Calculated properties

| Compound | Symmetry | Case | Method | Remark | Theoretical band gap [eV] |
|---|---|---|---|---|---|
| Mo1 Nb1 S6 V2 | R3 | +1.5% biaxial strain in the (0001) plane, other dimensions held | PBE | doubtful | 0.00 |
| Bi1 La1 O1 S2 | - | two-dimensional structure | RPBE | - | 0.92 |